First-principles data

At the MACE-MPA-0 (machine-learned potential) level, InAl2GaSe6 (space group R3, No. 146) shows a G_VRH of 21.70 GPa, a Young's modulus (Voigt–Reuss–Hill average) of 58.42 GPa, a stiffness matrix element C11 of 102.4 GPa, a stiffness matrix element C12 of 57.23 GPa, a stiffness matrix element C13 of 37.75 GPa and a stiffness matrix element C33 of 101.1 GPa.

At the CHGNet 0.3.0+D3(BJ) (machine-learned potential) level, LiBiV4O12 (space group P-1) shows a G_VRH of 26.88 GPa, a Young's modulus (Voigt–Reuss–Hill average) of 70.84 GPa, a Poisson's ratio (Hill) of 0.318, a longitudinal sound speed in the polycrystalline material of 4.597 km/s, a shear sound speed (polycrystalline) of 2.377 km/s and a θ_D from elastic constants of 347.4 K.

According to GGA-PBEsol, PbTe (space group Fm-3m, No. 225) has a G_VRH of 27.06 GPa, a Young's modulus (Voigt–Reuss–Hill average) of 67.86 GPa, a Poisson's ratio (Hill) of 0.254, a longitudinal sound speed in the polycrystalline material of 3.155 km/s and a shear sound speed (polycrystalline) of 1.812 km/s. When it is measured, the shear modulus is 21.1 GPa (300 K, from measured sound speeds, ultrasonic pulse-echo), the Young's modulus is 58 GPa, the Poisson's ratio is 0.27 (cubic, 293 K, polycrystal average from single-crystal data), the longitudinal speed of sound is 2.91 km/s (rock-salt, ultrasonic) and the transverse speed of sound is 1610 m/s (300 K, ultrasonic pulse-echo).

At the GGA-PBEsol level, ScInO3 (space group R3c) shows a G_VRH of 70.33 GPa, a Young's modulus (Voigt–Reuss–Hill average) of 186.1 GPa, a stiffness matrix element C11 of 293.9 GPa, a stiffness matrix element C12 of 153.8 GPa and a stiffness matrix element C13 of 119.0 GPa.

According to PET-OMat-S (machine-learned potential), Ga3PAsSb (space group Imm2, No. 44) has a G_VRH of 35.12 GPa, a Young's modulus (Voigt–Reuss–Hill average) of 87.40 GPa, a Poisson's ratio (Hill) of 0.244, a hardness (Vickers, empirical estimate) of 5.303 GPa, a longitudinal sound speed in the polycrystalline material of 4.611 km/s and a shear sound speed (polycrystalline) of 2.682 km/s.

According to PET-OMAD-S (machine-learned potential), Zn4SSe2Te (space group I-4, No. 82) has a G_VRH of 27.53 GPa, a Young's modulus (Voigt–Reuss–Hill average) of 71.80 GPa, a stiffness matrix element C11 of 83.98 GPa, a stiffness matrix element C12 of 50.53 GPa, a stiffness matrix element C13 of 49.26 GPa and a stiffness matrix element C33 of 83.52 GPa.

At the SevenNet-0+D3(BJ) (machine-learned potential) level, ScGaAl2N4 (space group P-42m, No. 111) shows a G_VRH of 72.51 GPa, a Young's modulus (Voigt–Reuss–Hill average) of 192.2 GPa, a stiffness matrix element C11 of 234.1 GPa, a stiffness matrix element C12 of 155.1 GPa, a stiffness matrix element C13 of 156.0 GPa and a stiffness matrix element C33 of 244.8 GPa.

According to r²SCAN, rock-salt YN (space group Fm-3m) has a G_VRH of 128.7 GPa, a Young's modulus (Voigt–Reuss–Hill average) of 308.2 GPa, a stiffness matrix element C11 of 335.7 GPa, a stiffness matrix element C12 of 87.25 GPa and a stiffness matrix element C44 of 131.7 GPa.